Computed values

Q: What does transition-state theory on r2SCAN+rVV10 give for Mo(CO)6 adsorbed on a full inhibitor layer of ethanol (bound by EtOH → C2H5O* + ½ H2; 5.9 per nm²), less one molecule per cell, on Mo(110) (clean surface) (1.54 nm² cell, gas at 10 Pa) (remark: not checked against measurements; the adsorbed molecule has taken so much charge that it has all but reacted; the inhibitors move aside, over an unknown barrier; the reference layer relaxed to a lower form; with estimated vibrations)?
A: The lg θeq for molecular adsorption at 250 °C, with no reactions considered is 0.0.

Task: estimate the transition-state theory on optB88-vdW//r2SCAN+rVV10 result for bis(ethylcyclopentadienyl)ruthenium adsorbed on a full inhibitor layer of trimethoxy(propyl)silane (bound by Si(nPr)(OMe)3 + H* → SiC5H13O2* + CH4O; 1.8 per nm²) on TiN(111) with a full monolayer of O at the next-layer N lattice sites and 1/3 ML H bonded to O (1.62 nm² cell, gas at 10 Pa) (remark: not checked against measurements; with estimated vibrations).
Answer: lg θeq for molecular adsorption at 250 °C, with no reactions considered -5.3

Q: What does transition-state theory on optB88-vdW//r2SCAN+rVV10 give for (ethylcyclopentadienyl)(pyrrolyl)ruthenium adsorbed on a full inhibitor layer of bis(dimethylamino)dimethylsilane (bound by SiMe2(NMe2)2 + H* → SiC4H12N* + C2H7N; 2.1 per nm²), less one molecule per cell, on amorphous SiO₂ film surface with an areal OH density of 4.1/nm² (1.45 nm² cell, gas at 10 Pa) (remark: not checked against measurements; one patch of a glass that a learned potential made; the reference layer relaxed to a lower form; the slab has a lower form; with estimated vibrations)?
A: The lg θeq for molecular adsorption at 250 °C, with no reactions considered is -1.7.

Task: estimate the transition-state theory on r2SCAN+rVV10 result for MoCl5 adsorbed on a full inhibitor layer of butylamine (bound by BuNH2 → C4H11N*; 1.7 per nm²), less one molecule per cell, on a-Si₃N₄ with 4.3 NH₂/nm² and 4.3 NH/nm² (1.16 nm² cell, gas at 10 Pa) (remark: not checked against measurements; a better pose may have been missed; one patch of a glass that a learned potential made; the slab has a lower form; with estimated vibrations).
Answer: lg θeq for molecular adsorption at 400 °C, with no reactions considered -1.1

Q: What does transition-state theory on r2SCAN+rVV10 give for H2 adsorbed on a full inhibitor layer of aniline (bound by aniline + OH* → C6H6N* + H2O; 4.5 per nm²) on amorphous Al₂O₃ film surface with an areal OH density of 7.2/nm² (1.11 nm² cell, gas at 10 Pa) (remark: this method missed its lab check on layers' densities and losses; one patch of a glass that a learned potential made; the slab has a lower form)?
A: The lg θeq for molecular adsorption at 250 °C, with no reactions considered is -9.0.

Q: What does transition-state theory on r2SCAN+rVV10 give for tetrakis(dimethylamido)hafnium adsorbed on a full inhibitor layer of hexamethyldisilazane (bound by SiMe3(NHSiMe3) → Si2C6H18N* + ½ H2; 2.0 per nm²) on bare W(110) (1.48 nm² cell, gas at 10 Pa) (remark: not checked against measurements; with estimated vibrations)?
A: The lg θeq for molecular adsorption at 250 °C, with no reactions considered is -9.7.

Task: estimate the transition-state theory on r2SCAN+rVV10 result for (cyclopentadienyl)tris(dimethylamido)hafnium adsorbed on a full inhibitor layer of CF3COOH (bound by CF3COOH → C2O2F3* + ½ H2; 6.3 per nm²), less one molecule per cell, on Ru(0001) (clean surface) (1.57 nm² cell, gas at 10 Pa) (remark: not checked against measurements; the adsorbed precursor is ionized, so this holds only at about one per cell; with estimated vibrations).
Answer: lg θeq for molecular adsorption at 250 °C, with no reactions considered -7.2

Q: What does transition-state theory on rev-vdW-DF2//r2SCAN+rVV10 give for tricarbonyl(2,3-dimethylbutadiene)ruthenium adsorbed on a full inhibitor layer of acetylacetone (enol) (bound by Hacac → C5H7O2* + ½ H2; 2.7 per nm²), less one molecule per cell, on Cu(111) (clean surface) (1.48 nm² cell, gas at 10 Pa) (remark: not checked against measurements; the inhibitors move aside, over an unknown barrier; with estimated vibrations)?
A: The lg θeq for molecular adsorption at 250 °C, with no reactions considered is -7.6.

Task: estimate the transition-state theory on rev-vdW-DF2//r2SCAN+rVV10 result for tetrakis(dimethylamido)hafnium adsorbed on a full inhibitor layer of (diethylamino)trimethylsilane (bound by SiMe3(NEt2) + H* → SiC3H9* + C4H11N; 2.5 per nm²), less one molecule per cell, on amorphous HfO₂ film surface with an areal OH density of 6.7/nm² (1.19 nm² cell, gas at 10 Pa) (remark: not checked against measurements; one patch of a glass that a learned potential made; with estimated vibrations).
Answer: lg θeq for molecular adsorption at 250 °C, with no reactions considered -7.4

Q: What does transition-state theory on optB88-vdW//r2SCAN+rVV10 give for bis(ethylcyclopentadienyl)ruthenium adsorbed on a full inhibitor layer of acetic acid (bound by AcOH → C2H3O2* + ½ H2; 6.8 per nm²) on Co(0001) (clean surface) (1.47 nm² cell, gas at 10 Pa) (remark: not checked against measurements; with estimated vibrations)?
A: The lg θeq for molecular adsorption at 250 °C, with no reactions considered is -7.5.

Task: estimate the transition-state theory on r2SCAN+rVV10 result for butanal adsorbed on H-passivated Si(100)-2×1 with each dimer atom bonded to one H (1.18 nm² cell, gas at 10 Pa) (remark: not checked against measurements).
Answer: lg θeq for molecular adsorption at 250 °C, with no reactions considered -9.6